Relaxed structures from a DFT study of interstitial Li at the Si core of the Frank partial of vacancy type in SiC (P63mc)

They can include metastable forms and reference structures, such as a clean host or a free molecule. Learned potentials proposed many of the starting structures, and made any amorphous part.

The defect in the dipole's cell (C360LiSi360, charge +1), relaxed in r2SCAN:
721
Lattice="15.9459 -19.0004 0.0069 16.0182 19.0004 0.1043 0 0 12.3107" pbc="T T T"
Si 21.263 -10.886 0.046
C 15.931 -9.072 0.034
Si 19.465 -8.441 0.049
C 14.185 -6.488 0.05
C 21.247 -8.997 0.052
C 19.466 -6.555 0.068
Si 15.969 -5.932 0.066
Si 21.217 -5.882 0.074
C 16.015 -4.062 0.099
C 21.222 -4.021 0.092
C 10.699 -3.708 0.067
Si 17.775 -3.443 0.102
Si 22.95 -3.358 0.086
Si 12.537 -3.336 0.1
C 17.853 -1.57 0.137
C 23.057 -1.503 0.101
Si 16.114 -0.938 0.149
Si 21.305 -0.941 0.146
C 8.987 2.866 0.12
C 19.507 3.412 0.133
Si 21.27 3.96 0.115
Si 16.03 4.056 0.142
C 10.688 5.607 0.115
Si 7.119 5.747 0.069
C 21.287 5.827 0.091
C 16.009 5.93 0.116
Si 12.455 6.377 0.116
Si 17.77 6.568 0.107
C 7.126 7.656 0.067
C 12.465 8.258 0.097
C 17.767 8.46 0.088
Si 10.657 8.684 0.089
Si 15.99 9.077 0.09
C 10.659 10.571 0.07
C 12.68 -1.511 0.179
Si 10.97 -0.869 0.23
C 16.118 0.927 0.179
C 21.354 0.9 0.22
Si 19.57 1.545 0.18
Si 14.382 1.55 0.199
C 14.292 3.41 0.156
Si 10.731 3.747 0.152
C 11.036 0.919 0.289
Si 9.216 1.025 0.398
Si 6.356 0.23 1.229
C 7.991 -3.319 1.411
Si 4.457 -2.306 1.428
C 4.493 -0.357 1.356
C 25.346 0.379 1.378
C 16.796 -16.749 1.486
C 18.624 -14.199 1.528
C 13.245 -14.029 1.513
Si 15.044 -13.481 1.523
C 15.045 -11.566 1.548
C 9.731 -11.098 1.525
Si 13.289 -10.815 1.544
C 7.941 -8.391 1.504
Si 11.509 -8.146 1.542
C 6.159 -5.677 1.482
Si 7.964 -5.225 1.466
C 2.627 -2.902 1.459
Si 0.813 0.328 1.452
C 6.35 2.285 1.484
Si 2.675 2.881 1.48
Si 20.411 -13.518 1.553
C 20.402 -11.588 1.577
Si 18.608 -10.998 1.566
C 18.593 -9.099 1.583
C 13.262 -8.927 1.559
C 23.922 -8.745 1.603
Si 16.823 -8.458 1.579
Si 22.112 -8.313 1.598
C 16.832 -6.57 1.602
C 22.107 -6.445 1.61
C 11.51 -6.266 1.558
Si 18.596 -5.944 1.611
Si 13.329 -5.832 1.591
Si 23.856 -5.732 1.611
C 18.626 -4.071 1.636
C 13.385 -3.984 1.634
C 23.828 -3.916 1.612
Si 15.167 -3.42 1.643
Si 20.37 -3.416 1.638
Si 9.809 -3.011 1.609
Si 25.462 -2.997 1.624
C 29.129 -2.942 1.606
Si 24.155 -1.122 1.576
C 30.929 -0.302 1.584
Si 27.291 0.554 1.597
C 27.396 2.533 1.588
Si 29.22 3.04 1.598
Si 8.037 3.309 1.634
Si 23.911 3.765 1.563
C 8.03 5.22 1.62
C 23.948 5.62 1.582
C 18.644 5.924 1.645
Si 25.761 6.011 1.614
Si 9.776 6.098 1.646
Si 20.42 6.495 1.628
C 9.796 7.984 1.63
Si 7.981 8.374 1.607
C 15.12 8.425 1.633
C 20.419 8.38 1.616
Si 23.994 8.72 1.61
Si 13.326 8.943 1.632
Si 18.656 9.072 1.622
C 13.314 10.848 1.614
C 18.64 10.972 1.609
Si 11.505 11.304 1.605
Si 22.199 11.413 1.604
Si 16.858 11.631 1.61
C 11.487 13.235 1.591
C 16.839 13.555 1.596
Si 13.224 14.079 1.6
Si 18.638 14.172 1.586
Si 14.997 16.757 1.585
C 15.261 -1.556 1.686
C 20.454 -1.553 1.679
Si 13.536 -0.916 1.715
Si 18.704 -0.943 1.68
C 13.559 0.926 1.746
C 18.713 0.923 1.71
Si 16.963 1.561 1.706
C 11.676 3.323 1.702
C 22.119 3.335 1.662
C 16.9 3.436 1.68
Si 13.406 3.991 1.689
Si 18.647 4.049 1.669
C 13.37 5.843 1.658
Si 15.123 6.537 1.651
C 9.94 -1.179 1.798
Si 11.821 1.508 1.802
Si 22.198 1.491 1.837
C 8.757 -0.069 2.047
C 7.278 -0.561 2.616
Si 24.499 1.247 2.833
Si 7.176 -2.512 2.906
Si 3.573 0.306 2.932
C 14.057 -16.688 3.029
Si 15.889 -16.093 3.031
Si 8.842 -7.851 3.043
C 8.825 -5.952 3.022
Si 5.309 -4.949 3.014
C 5.341 -3.005 2.977
C 1.728 -0.324 2.979
C 3.592 2.237 3.01
Si 5.409 2.908 3.033
C 15.92 -14.171 3.058
Si 17.719 -13.555 3.07
Si 12.389 -13.294 3.056
C 17.718 -11.637 3.098
C 12.384 -11.383 3.076
Si 15.943 -10.969 3.093
Si 21.263 -10.889 3.125
Si 10.637 -10.567 3.067
C 15.931 -9.075 3.111
C 21.247 -9.001 3.131
C 10.596 -8.679 3.075
Si 14.173 -8.365 3.104
Si 19.467 -8.44 3.127
Si 24.796 -8.048 3.147
C 19.47 -6.552 3.147
C 14.186 -6.489 3.128
C 24.797 -6.177 3.145
Si 15.97 -5.932 3.144
Si 10.652 -5.572 3.097
Si 26.515 -5.27 3.147
C 10.699 -3.708 3.144
Si 22.97 -3.337 3.15
C 26.485 -3.33 3.142
Si 28.165 -2.335 3.135
C 23.131 -1.438 3.137
C 28.103 -0.265 3.12
Si 29.996 0.362 3.121
C 24.719 3.066 3.09
Si 26.557 3.328 3.135
C 5.386 4.871 3.084
C 26.608 5.245 3.147
Si 7.119 5.746 3.146
Si 23.081 6.315 3.132
C 7.126 7.655 3.144
C 23.079 8.192 3.145
C 10.662 10.567 3.147
C 21.302 10.841 3.144
Si 19.536 11.583 3.145
C 14.146 13.493 3.141
C 19.524 13.504 3.128
Si 15.93 14.186 3.134
C 15.907 16.117 3.123
Si 17.734 16.751 3.104
Si 21.223 -5.877 3.151
C 16.014 -4.062 3.176
C 21.235 -4.009 3.168
Si 17.774 -3.442 3.179
Si 12.536 -3.336 3.177
C 17.849 -1.569 3.212
Si 16.113 -0.937 3.225
Si 21.331 -0.924 3.216
C 16.121 0.929 3.245
C 8.986 2.866 3.198
C 14.291 3.411 3.23
C 19.498 3.415 3.211
Si 10.731 3.747 3.229
Si 21.258 3.978 3.196
Si 16.03 4.056 3.215
C 10.688 5.607 3.192
C 21.281 5.839 3.168
C 16.01 5.929 3.191
Si 12.457 6.376 3.194
Si 17.77 6.568 3.181
C 12.467 8.256 3.175
C 17.768 8.46 3.164
Si 10.66 8.681 3.166
Si 21.322 8.95 3.152
Si 15.991 9.077 3.167
C 15.973 10.981 3.152
Si 14.174 11.55 3.152
C 12.678 -1.511 3.255
Si 10.969 -0.869 3.307
C 21.279 0.907 3.332
Si 19.538 1.546 3.267
Si 14.383 1.551 3.27
C 11.035 0.919 3.366
Si 9.216 1.025 3.475
Si 6.356 0.23 4.308
C 4.493 -0.358 4.436
Si 7.964 -5.226 4.544
C 7.991 -3.32 4.489
C 2.626 -2.903 4.539
Si 4.457 -2.307 4.507
Si 0.798 0.325 4.529
C 25.258 0.444 4.458
C 16.789 -16.753 4.564
C 18.621 -14.201 4.605
C 13.236 -14.039 4.59
Si 15.036 -13.487 4.6
Si 20.409 -13.52 4.63
C 15.041 -11.571 4.625
C 9.73 -11.103 4.601
Si 18.607 -10.999 4.643
Si 13.285 -10.822 4.62
C 13.261 -8.931 4.635
C 7.941 -8.391 4.58
Si 11.508 -8.147 4.62
C 11.51 -6.266 4.636
C 6.159 -5.678 4.559
Si 24.211 -1.114 4.641
Si 27.189 0.532 4.619
C 6.351 2.285 4.562
Si 2.671 2.878 4.558
Si 23.88 3.784 4.648
C 20.4 -11.59 4.655
C 18.593 -9.1 4.66
C 23.921 -8.752 4.682
Si 16.823 -8.459 4.656
Si 22.113 -8.313 4.675
C 16.833 -6.57 4.679
C 22.109 -6.445 4.686
Si 18.596 -5.943 4.688
Si 13.328 -5.832 4.669
Si 23.857 -5.724 4.683
C 18.628 -4.07 4.711
C 13.384 -3.984 4.711
C 23.832 -3.903 4.682
Si 15.165 -3.419 4.719
Si 20.374 -3.414 4.712
Si 9.809 -3.011 4.687
Si 25.481 -2.982 4.685
C 29.104 -2.93 4.675
C 20.465 -1.554 4.742
C 30.899 -0.305 4.659
C 27.371 2.517 4.664
Si 29.195 3.028 4.674
Si 8.038 3.309 4.712
C 22.092 3.351 4.745
Si 18.636 4.054 4.745
C 8.03 5.22 4.698
C 23.936 5.632 4.663
C 13.371 5.842 4.736
C 18.64 5.929 4.721
Si 25.756 6 4.687
Si 9.777 6.098 4.724
Si 15.125 6.536 4.728
Si 20.414 6.507 4.704
C 9.797 7.983 4.708
Si 7.981 8.37 4.686
C 15.123 8.423 4.71
C 20.417 8.388 4.693
Si 23.993 8.72 4.686
Si 13.329 8.941 4.71
Si 18.654 9.075 4.699
C 13.317 10.843 4.693
C 18.639 10.974 4.687
Si 11.509 11.297 4.686
Si 22.198 11.412 4.682
Si 16.856 11.632 4.688
C 11.492 13.217 4.677
C 16.838 13.555 4.675
Si 13.214 14.088 4.677
Si 18.637 14.172 4.665
Si 14.973 16.756 4.66
C 15.257 -1.555 4.76
Si 13.533 -0.915 4.791
Si 18.705 -0.943 4.751
C 13.559 0.927 4.819
C 18.678 0.923 4.789
Si 16.943 1.561 4.784
C 11.676 3.323 4.779
C 16.891 3.438 4.756
Si 13.406 3.991 4.766
C 9.941 -1.179 4.877
Si 11.82 1.508 4.878
Si 22.15 1.507 4.921
C 8.758 -0.069 5.125
C 7.279 -0.561 5.694
Si 24.455 1.263 5.942
Si 7.176 -2.512 5.984
Si 3.569 0.305 6.009
C 14.042 -16.691 6.105
Si 15.879 -16.097 6.107
C 15.915 -14.173 6.135
Si 17.716 -13.557 6.147
Si 12.382 -13.298 6.132
Si 10.635 -10.569 6.143
Si 8.841 -7.852 6.12
C 8.825 -5.953 6.1
Si 5.309 -4.95 6.092
C 5.342 -3.005 6.054
C 1.718 -0.325 6.055
C 3.59 2.236 6.087
Si 5.408 2.907 6.11
C 17.716 -11.639 6.175
C 12.382 -11.386 6.154
Si 15.941 -10.97 6.169
Si 21.263 -10.889 6.202
C 15.93 -9.076 6.188
C 21.247 -9.001 6.208
C 10.596 -8.68 6.151
Si 14.172 -8.367 6.18
Si 19.467 -8.44 6.204
Si 24.796 -8.049 6.221
C 19.469 -6.552 6.224
C 14.185 -6.49 6.204
C 24.796 -6.18 6.218
Si 15.968 -5.932 6.22
Si 21.223 -5.877 6.226
Si 10.652 -5.572 6.174
Si 26.512 -5.27 6.222
C 21.234 -4.011 6.241
C 10.699 -3.708 6.222
Si 22.969 -3.332 6.214
C 26.479 -3.337 6.219
Si 28.144 -2.328 6.21
C 23.125 -1.431 6.193
C 28.034 -0.268 6.188
Si 29.954 0.36 6.193
C 24.694 3.08 6.174
Si 26.54 3.322 6.205
C 5.386 4.87 6.162
C 26.601 5.242 6.224
Si 7.119 5.746 6.224
C 21.272 5.855 6.244
Si 23.072 6.328 6.211
C 7.126 7.654 6.223
C 23.076 8.201 6.223
C 17.768 8.462 6.243
Si 10.66 8.68 6.245
Si 21.32 8.953 6.231
Si 15.99 9.078 6.245
C 10.662 10.564 6.227
C 21.301 10.843 6.223
C 15.971 10.982 6.23
Si 14.172 11.553 6.229
Si 19.536 11.584 6.223
C 14.141 13.499 6.219
C 19.525 13.504 6.206
Si 15.926 14.189 6.212
C 15.897 16.119 6.199
Si 17.727 16.75 6.18
C 16.012 -4.062 6.252
Si 17.771 -3.443 6.253
Si 12.537 -3.336 6.255
C 17.842 -1.571 6.28
C 12.68 -1.51 6.334
Si 16.107 -0.936 6.298
Si 21.324 -0.926 6.283
C 16.105 0.929 6.323
Si 19.5 1.55 6.336
Si 14.374 1.551 6.348
C 8.987 2.866 6.276
C 14.288 3.411 6.309
C 19.481 3.421 6.287
Si 10.732 3.747 6.307
Si 21.233 4 6.27
Si 16.026 4.057 6.294
C 10.689 5.607 6.271
C 16.009 5.93 6.27
Si 12.457 6.375 6.272
Si 17.77 6.57 6.26
C 12.468 8.254 6.253
Si 10.971 -0.869 6.386
C 11.037 0.92 6.444
C 21.229 0.906 6.395
Si 9.218 1.025 6.553
Si 6.356 0.23 7.384
C 4.493 -0.358 7.511
C 16.788 -16.752 7.638
C 6.159 -5.678 7.637
Si 7.964 -5.226 7.622
C 7.992 -3.32 7.566
C 2.626 -2.903 7.613
Si 4.456 -2.307 7.583
Si 0.79 0.327 7.604
C 25.208 0.442 7.599
C 6.35 2.285 7.639
Si 2.671 2.878 7.633
C 18.621 -14.201 7.681
C 13.233 -14.039 7.668
Si 15.034 -13.487 7.678
Si 20.409 -13.519 7.707
C 15.041 -11.57 7.703
C 20.401 -11.589 7.733
C 9.73 -11.1 7.678
Si 18.607 -10.999 7.719
Si 13.285 -10.821 7.696
C 18.592 -9.1 7.736
C 13.261 -8.931 7.712
Si 16.823 -8.459 7.732
C 7.94 -8.391 7.66
Si 11.508 -8.147 7.696
C 11.51 -6.266 7.713
Si 13.329 -5.832 7.745
C 23.829 -3.917 7.746
Si 25.468 -2.981 7.749
Si 24.175 -1.128 7.715
C 30.878 -0.302 7.733
Si 27.148 0.542 7.716
C 27.361 2.518 7.738
Si 29.189 3.028 7.749
Si 23.864 3.811 7.717
C 23.93 5.65 7.74
Si 18.637 14.172 7.741
Si 14.965 16.76 7.736
C 23.921 -8.748 7.761
Si 22.112 -8.314 7.751
C 16.831 -6.571 7.756
C 22.107 -6.447 7.763
Si 18.593 -5.946 7.764
Si 23.856 -5.731 7.752
C 18.62 -4.074 7.787
C 13.385 -3.983 7.789
Si 15.166 -3.419 7.797
Si 20.362 -3.422 7.78
Si 9.809 -3.011 7.765
C 29.094 -2.918 7.756
C 15.262 -1.554 7.84
C 20.431 -1.563 7.795
Si 18.685 -0.942 7.818
Si 8.038 3.309 7.789
C 16.887 3.439 7.837
C 22.069 3.382 7.806
Si 13.406 3.991 7.846
Si 18.633 4.056 7.827
C 8.03 5.22 7.776
C 13.371 5.843 7.815
C 18.64 5.93 7.802
Si 25.753 6.006 7.763
Si 9.777 6.098 7.802
Si 15.124 6.536 7.808
Si 20.414 6.505 7.789
C 9.796 7.983 7.786
Si 7.981 8.372 7.764
C 15.122 8.424 7.789
C 20.418 8.387 7.775
Si 23.992 8.719 7.766
Si 13.327 8.942 7.787
Si 18.654 9.075 7.779
C 13.315 10.845 7.77
C 18.639 10.974 7.765
Si 11.506 11.302 7.766
Si 22.198 11.412 7.76
Si 16.857 11.632 7.765
C 11.486 13.226 7.76
C 16.838 13.555 7.75
Si 13.21 14.094 7.755
Si 13.536 -0.915 7.87
C 13.56 0.928 7.902
C 18.652 0.924 7.862
Si 22.072 1.536 7.941
Si 16.928 1.562 7.861
C 11.676 3.323 7.858
C 9.942 -1.179 7.954
Si 11.821 1.508 7.958
C 8.758 -0.069 8.203
C 7.279 -0.561 8.771
Si 24.24 1.337 8.928
C 5.342 -3.005 9.131
Si 7.176 -2.512 9.061
C 1.721 -0.324 9.127
Si 3.57 0.306 9.083
C 14.055 -16.679 9.179
Si 15.889 -16.091 9.181
C 15.921 -14.168 9.211
Si 17.72 -13.554 9.223
Si 12.387 -13.289 9.21
C 12.384 -11.38 9.232
Si 15.945 -10.966 9.245
Si 10.636 -10.567 9.22
C 10.596 -8.678 9.229
Si 8.842 -7.851 9.198
C 8.825 -5.952 9.178
Si 5.31 -4.95 9.169
C 23.034 -1.511 9.212
C 3.591 2.237 9.163
Si 5.408 2.908 9.187
C 24.7 3.096 9.225
C 5.386 4.871 9.239
C 17.718 -11.637 9.252
Si 21.263 -10.887 9.28
C 15.931 -9.073 9.264
C 21.247 -8.997 9.287
Si 14.173 -8.365 9.257
Si 19.464 -8.442 9.282
Si 24.793 -8.041 9.302
C 19.464 -6.557 9.301
C 14.185 -6.488 9.282
C 24.791 -6.165 9.3
Si 15.969 -5.932 9.298
Si 21.214 -5.884 9.302
Si 10.653 -5.572 9.252
Si 26.505 -5.258 9.301
C 16.014 -4.062 9.331
C 21.215 -4.026 9.316
C 10.7 -3.708 9.3
Si 17.773 -3.443 9.333
Si 22.94 -3.362 9.264
Si 12.537 -3.336 9.333
C 26.462 -3.306 9.298
Si 28.139 -2.313 9.293
Si 21.271 -0.939 9.327
C 28.008 -0.232 9.293
Si 29.961 0.376 9.278
Si 26.545 3.337 9.264
C 26.604 5.251 9.302
C 10.688 5.607 9.349
Si 7.119 5.747 9.302
C 21.277 5.844 9.333
Si 23.076 6.319 9.299
Si 12.456 6.376 9.35
Si 17.77 6.569 9.341
C 7.126 7.655 9.3
C 23.078 8.195 9.306
C 12.466 8.257 9.33
C 17.768 8.461 9.322
Si 10.658 8.683 9.322
Si 21.321 8.951 9.312
Si 15.991 9.077 9.324
C 10.659 10.569 9.305
C 21.301 10.842 9.301
C 15.972 10.982 9.307
Si 14.173 11.552 9.304
Si 19.536 11.583 9.3
C 14.145 13.496 9.29
C 19.525 13.504 9.283
Si 15.929 14.187 9.286
C 15.904 16.119 9.269
Si 17.731 16.751 9.254
C 17.85 -1.569 9.365
C 12.681 -1.511 9.412
Si 16.112 -0.936 9.381
C 16.114 0.93 9.412
C 21.185 0.896 9.43
Si 19.481 1.547 9.403
Si 14.379 1.551 9.432
C 8.987 2.866 9.354
C 14.29 3.411 9.39
C 19.485 3.418 9.368
Si 10.731 3.747 9.385
Si 21.245 3.985 9.356
Si 16.027 4.057 9.376
C 16.009 5.93 9.35
Si 10.971 -0.869 9.464
C 11.037 0.919 9.523
Si 9.217 1.025 9.631
Si 6.356 0.23 10.461
C 7.992 -3.319 10.644
C 4.493 -0.357 10.588
C 16.793 -16.749 10.716
C 13.259 -14.007 10.747
C 7.941 -8.391 10.737
C 6.159 -5.677 10.715
Si 7.964 -5.225 10.699
C 2.627 -2.902 10.69
Si 4.457 -2.306 10.66
Si 0.804 0.329 10.677
C 23.866 0.741 10.687
C 6.35 2.285 10.717
Si 2.674 2.88 10.711
C 18.623 -14.199 10.759
Si 15.051 -13.469 10.755
Si 20.41 -13.518 10.785
C 15.05 -11.559 10.781
C 20.401 -11.589 10.81
C 9.73 -11.1 10.756
Si 18.607 -10.998 10.798
Si 13.29 -10.815 10.773
C 18.592 -9.1 10.815
C 13.262 -8.927 10.789
C 23.921 -8.745 10.838
Si 16.823 -8.459 10.81
Si 22.114 -8.306 10.83
Si 11.509 -8.146 10.774
C 16.831 -6.571 10.834
C 22.112 -6.431 10.842
C 11.511 -6.265 10.791
Si 18.594 -5.945 10.843
Si 13.329 -5.832 10.824
Si 23.86 -5.699 10.834
C 23.826 -3.856 10.832
Si 9.809 -3.011 10.842
Si 25.449 -2.908 10.8
C 29.121 -2.935 10.815
Si 23.871 -1.074 10.79
C 30.905 -0.301 10.803
C 27.429 2.618 10.811
Si 29.239 3.074 10.821
Si 23.902 3.765 10.804
C 23.94 5.619 10.829
Si 25.756 6.007 10.841
Si 7.98 8.374 10.841
Si 23.993 8.72 10.845
C 13.314 10.848 10.847
C 18.64 10.973 10.843
Si 11.506 11.304 10.842
Si 22.199 11.412 10.838
Si 16.857 11.631 10.842
C 11.488 13.233 10.832
C 16.839 13.555 10.827
Si 13.222 14.082 10.825
Si 18.638 14.172 10.818
Si 14.988 16.759 10.805
C 18.624 -4.072 10.868
C 13.385 -3.983 10.867
Si 15.167 -3.42 10.876
Si 20.37 -3.421 10.866
C 15.263 -1.555 10.92
C 20.457 -1.557 10.896
Si 13.537 -0.915 10.949
Si 18.701 -0.944 10.909
Si 27.294 0.672 10.905
Si 22.122 1.448 10.93
Si 8.038 3.309 10.867
C 11.676 3.323 10.936
C 22.118 3.306 10.882
C 16.894 3.437 10.918
Si 13.406 3.991 10.924
Si 18.64 4.051 10.907
C 8.03 5.22 10.853
C 13.37 5.843 10.893
C 18.642 5.927 10.882
Si 9.776 6.099 10.879
Si 15.123 6.537 10.886
Si 20.417 6.5 10.87
C 9.795 7.985 10.863
C 15.12 8.425 10.866
C 20.418 8.383 10.854
Si 13.326 8.943 10.865
Si 18.655 9.074 10.857
C 9.941 -1.179 11.032
C 13.56 0.927 10.982
C 18.688 0.921 10.96
Si 11.821 1.508 11.036
Si 16.949 1.56 10.952
C 8.758 -0.069 11.28
C 7.278 -0.561 11.849
Si 25.046 1.236 12
Si 7.176 -2.511 12.139
Si 5.309 -4.949 12.247
C 5.342 -3.005 12.209
C 1.726 -0.323 12.205
Si 3.573 0.307 12.161
C 3.592 2.238 12.242
C 14.065 -16.68 12.258
Si 15.896 -16.088 12.263
C 15.925 -14.165 12.29
Si 17.723 -13.552 12.303
Si 12.406 -13.273 12.289
C 17.719 -11.636 12.331
C 12.391 -11.37 12.31
Si 15.946 -10.964 12.326
Si 10.638 -10.567 12.298
C 10.596 -8.678 12.307
Si 14.173 -8.364 12.336
Si 8.842 -7.85 12.276
C 8.825 -5.952 12.255
Si 10.653 -5.572 12.33
Li 26.141 -1.053 12.34
Si 5.409 2.908 12.265
C 24.77 3.046 12.317
C 5.386 4.872 12.317
C 15.907 16.119 12.349
Si 17.735 16.752 12.333
Si 24.794 -8.038 12.375
C 24.793 -6.158 12.372
Si 26.509 -5.25 12.368
C 26.475 -3.261 12.357
Si 28.244 -2.368 12.368
C 28.169 -0.253 12.382
Si 30.024 0.364 12.36
Si 26.6 3.396 12.367
C 26.624 5.282 12.386
Si 23.082 6.315 12.371
C 23.079 8.192 12.381
Si 21.323 8.95 12.388
C 21.302 10.841 12.379
C 15.973 10.981 12.385
Si 14.174 11.551 12.383
Si 19.537 11.583 12.378
C 14.147 13.496 12.369
C 19.525 13.505 12.361
Si 15.932 14.187 12.364
